Calculated properties

## Al4Sb3P (space group P-43m), neutral Al vacancy, 32-atom cell, from the pure elements
DFT (PBEsol) results
defect formation enthalpy ΔH_f: 2.3 eV